monoclinic Ni2Ge (P2_1/m)
functional: r2SCAN meta-GGA
lightness (L*): 80
CIE 1976 a* coordinate: 0.00
b*: 7
CIELAB chroma C*: 7

rhombohedral CuPt6Ba2Si (R-3m)
functional: r2SCAN meta-GGA
lightness (L*): 78
CIE 1976 a* coordinate: 1
b*: 1
CIELAB chroma C*: 1

orthorhombic Sc6AsS4 (Cmcm)
functional: r2SCAN meta-GGA
lightness (L*): 75
CIE 1976 a* coordinate: 1
b*: 19
CIELAB chroma C*: 19

C15 Zn2Zr (Fd-3m)
functional: r2SCAN meta-GGA
lightness (L*): 78
CIE 1976 a* coordinate: 2
b*: 10
CIELAB chroma C*: 10